Within r2SCAN, a MgPt/a-HfO2 gate stack (remark: a learned potential made the glass; this method failed a lab check: effective work function on HfO₂) is found to have a metal gate effective work function of 3.788 eV.

a crystalline Ru3Os/a-Al2O3 gate stack was studied in r2SCAN (remark: a learned potential made the glass; this method failed its lab check), where its metal gate effective work function equals 4.820 eV.

Within r2SCAN, a largely disordered Al3Zn/a-ZrO2 gate stack, interfacial oxygen 7 nm⁻² (remark: a learned potential made the glass; this method failed its lab check) is found to have a metal gate effective work function of 3.477 eV.

Within r2SCAN, a crystalline HfMoC2/a-HfO2 gate stack, interfacial oxygen 4.5 nm⁻² (remark: a learned potential made the glass; this method failed its lab check) is found to have a metal gate effective work function of 3.947 eV.

crystalline MoNb on amorphous HfO2 with 4.5 O/nm² between them was studied in r2SCAN (remark: a learned potential made the glass; this method failed its lab check), where its metal gate effective work function equals 4.093 eV.

a crystalline MoV/a-HfO2 gate stack, interfacial oxygen 2 nm⁻² was studied in r2SCAN (remark: a learned potential made the glass; this method failed its lab check), where its metal gate effective work function equals 4.047 eV.

Within r2SCAN, largely disordered LuPt on amorphous Al2O3 (remark: a learned potential made the glass; this method failed its lab check) is found to have a metal gate effective work function of 3.534 eV.

Within r2SCAN, crystalline Mo3W on amorphous HfO2 with 7 O/nm² between them (remark: a learned potential made the glass; this method failed its lab check) is found to have a metal gate effective work function of 4.348 eV.

Within r2SCAN, a crystalline Re3Mg/a-HfO2 gate stack, interfacial oxygen 2 nm⁻² (remark: a learned potential made the glass; this method failed its lab check) is found to have a metal gate effective work function of 4.137 eV.

a largely disordered BaPt/a-HfSiO4 gate stack, interfacial oxygen 4.5 nm⁻² was studied in r2SCAN (remark: a learned potential made the glass; this method failed its lab check), where its metal gate effective work function equals 3.730 eV.